Computed values

PBEsol predicts that In₄GaAlAs₆ (Cm) (+1.6% biaxial strain in the (001) plane, other dimensions held) has a theoretical band-gap energy of 0.00 eV. HSE06 gives H₄NiO₂Br₂ (C2/m) a theoretical band-gap energy of 3.51 eV. PBEsol predicts that MnAlSi (Pnma) has an E_f of -0.44 eV/atom. HSE06 predicts that LaHfSbO6 (P312) (+1% biaxial strain in the (11-20) plane) has a theoretical band-gap energy of 5.19 eV. PBEsol gives Hg₃Zn₂S₂Te₃ (Imm2) an E_f of -0.28 eV/atom. PBEsol gives KMn₂H₇ (Cmmm) a magnetization M of 0.58 μ_B/atom. r2SCAN predicts that CoZr₄N₅ (I4/m) (spins alternating (101) planes) has a volume per atom of 11.7 A^3/atom. r2SCAN gives Cd₂Si₂SbPAs₂ (C2) a unit cell dimension a of 12.41 Å, a b lattice parameter of 5.964 Å, a length of lattice vector c of 5.997 Å, a density of 4.906 g/cm3, an average nearest-neighbor distance of 2.404 Å and a conventional unit cell angle β of 117.1 °. SCAN0 predicts that Hf3PtS8 (P-3m1) has a theoretical smallest valence-to-conduction band gap at the same k-point of 3.178 eV. HSE06 predicts that HgAsP (C2) (remark: doubtful) has a density of states within about 0.2 eV of the Fermi energy of 0.234 states/eV per atom. PET-MAD-S 1.6+D3(BJ) (machine-learned potential) gives AgInP₂SeS₅ (P1) a minimum optical phonon frequency ω_min at the Γ point (imaginary modes negative) of 23.25 cm-1. PBEsol predicts that Zr₂Co₃NiSi₄ (C222) has a K0 of 196 GPa. LDA gives Au₂InGaTe₄ (I-42m) (on the lattice of Ag2InGaTe4) a theoretical band-gap energy of 0.00 eV. HSEsol predicts that CdAl₂O₄ (P2₁/m) has a theoretical band-gap energy of 4.18 eV. HSE06 predicts that Hf₂CN₄ (P-3m1) (+1% biaxial strain in the (0001) plane) has a volume per atom of 12.5 A^3/atom. r2SCAN gives Al₂Se₃S₂ (Cm) (on the lattice of Ga2Se3S2) a Debye characteristic temperature from elastic data of 294.7 K.